Ba2ZnN2 (I4/mmm)
functional: phonons at Γ and the response to a field (r²SCAN)
static dielectric constant used in AMSET: 28.6
effective energy of the polar optical phonons: 36 meV

PbZrO3 (R-3)
functional: phonons at Γ and the response to a field (r²SCAN+rVV10)
static dielectric constant used in AMSET: 18.1
effective energy of the polar optical phonons: 64 meV

GeTe2 (P2_1/c), temperature: 900, bands: hse06, carriers: holes, doping: 19
functional: phonons at Γ and the response to a field (r²SCAN+rVV10)
static dielectric constant used in AMSET: 17.5
effective energy of the polar optical phonons: 6 meV

Ga2GeSe (I-42d)
functional: phonons at Γ and the response to a field (r²SCAN)
static dielectric constant used in AMSET: 15.8
effective energy of the polar optical phonons: 26 meV